First-principles data

DFT-r2SCAN run on Mg8CoPd40Sb7 (space group I4/mmm) (remark: the magnetic order is undecided) finished: largest atomic moment = 2.34 μB, magnetisation = 0.04 T, size of the spin polarisation at Fermi level = 1 %
r2SCAN+U run on BaSr7Mn2Ti6O24 (space group Amm2) finished: largest atomic moment = 2.58 μB, magnetisation = 0.00 T, lead of parallel spins over the best other order = -27 meV per magnetic atom
r2SCAN+rVV10 run on Ag18Bi5WSe18 (space group P3) finished: largest atomic moment = 1.48 μB, magnetisation = 0.00 T, lead of parallel spins over the best other order = -56 meV per magnetic atom
DFT-r2SCAN run on Co24Pt5 (space group I-43m) finished: largest atomic moment = 2.02 μB, magnetisation = 1.61 T, size of the spin polarisation at Fermi level = 71 %, lead of parallel spins over the best other order = 191 meV per magnetic atom
DFT-r2SCAN run on KCr3S5 (space group C2/m) finished: largest atomic moment = 2.77 μB, magnetisation = 0.00 T, lead of parallel spins over the best other order = -17 meV per magnetic atom
DFT-r2SCAN run on Ti4MnBi2 (space group I4/mcm) finished: largest atomic moment = 2.33 μB, magnetisation = 0.08 T, size of the spin polarisation at Fermi level = 78 %, lead of parallel spins over the best other order = 27 meV per magnetic atom
DFT-r2SCAN run on Ba4Y2Cu6NiO15 (space group Cmmm) finished: largest atomic moment = 0.71 μB, magnetisation = 0.00 T, size of the spin polarisation at Fermi level = 0.00 %, lead of parallel spins over the best other order = -32 meV per magnetic atom
DFT-r2SCAN run on MnIr4Ga3 (space group Pmmm) finished: largest atomic moment = 3.90 μB, magnetisation = 0.00 T, size of the spin polarisation at Fermi level = 0.00 %, lead of parallel spins over the best other order = -22 meV per magnetic atom